Computed values

DFT (r2SCAN) run on PtAgZn4 (C2/m) finished: CIE 1976 lightness = 84, colour parameter a* = -1, CIELAB yellow-blue coordinate b* = 7, C* = 7
DFT (r2SCAN) run on MoIrZn (P4mm, no. 99) finished: CIE 1976 lightness = 82, colour parameter a* = -2, CIELAB yellow-blue coordinate b* = -1, C* = 2
DFT (r2SCAN) run on ZrZn2Ga3 (Cmmm) finished: CIE 1976 lightness = 84, colour parameter a* = -2, CIELAB yellow-blue coordinate b* = 0.00, C* = 2
DFT (r2SCAN) run on Na2HfReO6 (I4/m, no. 87) finished: CIE 1976 lightness = 35, colour parameter a* = -4, CIELAB yellow-blue coordinate b* = -18, C* = 19
DFT (r2SCAN) run on La2Ir2Pt2P3 (I-4m2) finished: CIE 1976 lightness = 70, colour parameter a* = 2, CIELAB yellow-blue coordinate b* = -4, C* = 4
DFT (r2SCAN) run on La2RuCu (Fm-3m, no. 225) finished: CIE 1976 lightness = 80, colour parameter a* = -1, CIELAB yellow-blue coordinate b* = 6, C* = 6
DFT (r2SCAN) run on SrPt2Au4 (I4/mmm, no. 139) finished: CIE 1976 lightness = 77, colour parameter a* = 5, CIELAB yellow-blue coordinate b* = 5, C* = 7
DFT (r2SCAN) run on Nb4Au (Fmmm, no. 69) finished: CIE 1976 lightness = 81, colour parameter a* = 3, CIELAB yellow-blue coordinate b* = 2, C* = 4